DFT results

| Compound | Symmetry | System | Method | Result | expt. |
|---|---|---|---|---|---|
| LuReSi | Pnma | - | r2SCAN meta-GGA | density 12.67 g/cc; formation energy ΔEcp relative to the most competing phases 22 meV/atom; cohesive energy Ec 6.13 eV atom⁻¹; N(EF) 0.32 per eV per atom | - |
| RaSn5 | P6/mmm, #191 | - | r2SCAN meta-GGA | density 7.17 g/cc; formation energy ΔEcp relative to the most competing phases 66 meV/atom; cohesive energy Ec 3.20 eV atom⁻¹; N(EF) 0.48 per eV per atom | - |
| CdTiS3 | I-42d, #122 | - | r2SCAN meta-GGA | density 3.29 g/cc; formation energy ΔEcp relative to the most competing phases 152 meV/atom; cohesive energy Ec 3.99 eV atom⁻¹ | - |
| BeP2O6 | I-42m, #121 | - | r2SCAN+rVV10 | density 2.04 g/cc; formation energy ΔEcp relative to the most competing phases 32 meV/atom; cohesive energy Ec 5.63 eV atom⁻¹ | - |
| PrNi2Si2 | I4/mmm, #139 | - | r2SCAN meta-GGA | density 6.59 g/cc; formation energy ΔEcp relative to the most competing phases -40 meV/atom; N(EF) 0.62 per eV per atom | - |
| B2 HfRh | - | - | r2SCAN meta-GGA | density 13.60 g/cc; formation energy ΔEcp relative to the most competing phases 73 meV/atom; N(EF) 0.89 per eV per atom | - |
| RbNdO2 | Fd-3m, #227 | nonmagnetic calculation | r2SCAN+rVV10 | density 5.96 g/cc | - |
| Li2AuGa2 | R-3m, #166 | - | r2SCAN meta-GGA | density 7.87 g/cc; formation energy ΔEcp relative to the most competing phases 17 meV/atom; cohesive energy Ec 2.90 eV atom⁻¹; N(EF) 0.18 per eV per atom | - |
| RhO(OH) | R3m, #160 | - | r2SCAN meta-GGA | density 6.08 g/cc; cohesive energy Ec 4.34 eV atom⁻¹ | - |
| TlC2O2 | C2/m, #12 | - | r2SCAN+rVV10 | density 5.68 g/cc; formation energy ΔEcp relative to the most competing phases 290 meV/atom; cohesive energy Ec 5.36 eV atom⁻¹ | - |
| Y2H5 | P4/mmm, #123 | - | r2SCAN meta-GGA | density 4.39 g/cc; formation energy ΔEcp relative to the most competing phases 22 meV/atom; cohesive energy Ec 3.57 eV atom⁻¹; N(EF) 0.12 per eV per atom | - |
| BaMg2Sn2 | P4/nmm, #129 | - | r2SCAN+rVV10 | density 4.87 g/cc; formation energy ΔEcp relative to the most competing phases 9 meV/atom; cohesive energy Ec 3.15 eV atom⁻¹; N(EF) 0.22 per eV per atom | - |
| rosiaite (PbSb2O6) | - | - | r2SCAN+rVV10 | density 6.95 g/cc; formation energy ΔEcp relative to the most competing phases -64 meV/atom; cohesive energy Ec 4.47 eV atom⁻¹ | - |
| CdInBr3 | Pnma, #62 | - | r2SCAN+rVV10 | density 5.27 g/cc; formation energy ΔEcp relative to the most competing phases -1 meV/atom; cohesive energy Ec 2.61 eV atom⁻¹ | - |
| MgPd6SnB | F-43m, #216 | - | r2SCAN meta-GGA | density 9.82 g/cc; formation energy ΔEcp relative to the most competing phases -9 meV/atom; cohesive energy Ec 4.50 eV atom⁻¹; N(EF) 0.48 per eV per atom | - |
| K2O | P-3m1, #164 | - | r2SCAN+rVV10 | density 2.19 g/cc; formation energy ΔEcp relative to the most competing phases 113 meV/atom; cohesive energy Ec 2.67 eV atom⁻¹ | K2O (Fm-3m): cohesive energy 789 kJ/mol (atomization enthalpy from thermochemical formation enthalpies); K2O (phase not stated): density 2.32 g/cm³ (293 K, cubic) |
| BaO | R3m, #160 | - | r2SCAN meta-GGA | density 6.00 g/cc; formation energy ΔEcp relative to the most competing phases 26 meV/atom; cohesive energy Ec 5.17 eV atom⁻¹ | BaO (Fm-3m): cohesive energy 5.09 eV per atom; BaO (cubic, Fm-3m): density 5.992 g/cm³ (single crystal, 298 K) |
| NaCl-type ScS | - | - | DFT (PBEsol) | density 3.75 g/cc; N(EF) 0.50 per eV per atom | density 3.59 g/cm³ (pycnometry) |
| Li2MgIrSi | R3m, #160 | - | r2SCAN meta-GGA | density 6.11 g/cc; cohesive energy Ec 3.82 eV atom⁻¹; N(EF) 0.145 per eV per atom | - |
| Sr2GaSn | C2/m, #12 | - | r2SCAN meta-GGA | density 4.57 g/cc; formation energy ΔEcp relative to the most competing phases 50 meV/atom; cohesive energy Ec 3.08 eV atom⁻¹; N(EF) 0.44 per eV per atom | - |
| Na3LuSb2F12 | P3, #143 | - | r2SCAN meta-GGA | density 5.14 g/cc; formation energy ΔEcp relative to the most competing phases 42 meV/atom; cohesive energy Ec 4.36 eV atom⁻¹ | - |
| Cu2MgThSe4 | P-3m1, #164 | - | r2SCAN meta-GGA | density 6.23 g/cc; formation energy ΔEcp relative to the most competing phases 176 meV/atom; cohesive energy Ec 4.22 eV atom⁻¹; N(EF) 0.15 per eV per atom | - |
| LiVPO4 | P4_122, #91 | - | r2SCAN meta-GGA | density 3.92 g/cc; formation energy ΔEcp relative to the most competing phases 61 meV/atom; cohesive energy Ec 5.46 eV atom⁻¹ | - |
| LaCuAl4Si2 | P4/mmm | - | r2SCAN meta-GGA | density 4.19 g/cc; formation energy ΔEcp relative to the most competing phases 43 meV/atom; cohesive energy Ec 4.28 eV atom⁻¹; N(EF) 0.31 per eV per atom | - |